First-principles data

rhombohedral BaCdGaPd [#160] by optB86b-vdW => electronic DOS in a window of about ±0.2 eV centered on the Fermi energy 0.638 states/eV per atom, Fermi velocity averaged over the Fermi surface 4.607 10⁵ m/s
tetragonal H4MgRb2 [#139] by r2SCAN-L => calculated lowest direct bandgap 4.000 eV
wurtzite GaP, +0.8% strain applied along the [11-20] axis by LDA => E(ε) − E(0) 0.535 meV atom⁻¹, applied uniaxial stress (σ > 0 for tension) 1.114 GPa
monoclinic H4Na4S3Te [#8] by r2SCAN => directional harmonic mean hole mass ⟨1/mh*⟩⁻¹ 1.002 m_e